First-principles data

Q: What does HISS give for interstitial O near the interface of SiO2 on the polar faces of 4H-SiC (7.2 Å into the 4H-SiC from interface 1, the Si face, (0001), of 4H-SiC against SiO2, bonded to 1 C + 2 Si at charge +2, bonded to 4 Si at charge -2) (remark: one site in one model; shallow levels aren't counted; its depth differs with its charge)?
A: The stable charge state at the VBM of 4H-SiC is 1 e and the equilibrium defect charge with E_F aligned to the bottom of the conduction band of 4H-SiC is -2 e.